Q: What does PBEsol give for ZrHfN2 in #166 (constrained to the YHfN2 lattice) (remark: doubtful: two programs disagree under PBEsol)?
A: The Drude plasma energy (along c) is 6.736 eV.

Q: What does r²SCAN give for V2In in #139 (uniaxial strain ε = +1.5% along [001]) (remark: doubtful)?
A: The Drude plasma energy (along c) is 2.036 eV.